First-principles data

Calculations on the reaction TaBr5* → TaBr4* + Br* on Si-terminated TaSi2(10-12) with rev-vdW-DF2 yield a length of the breaking Ta-Br bond in the transition state of 3.06 Å, a modulus of the imaginary harmonic frequency of the transition structure on a rigid slab of 31 1/cm, a net adsorbate charge at the transition state from Bader analysis of -0.95 e and a zero-point energy correction to the forward activation energy of -0.01 eV.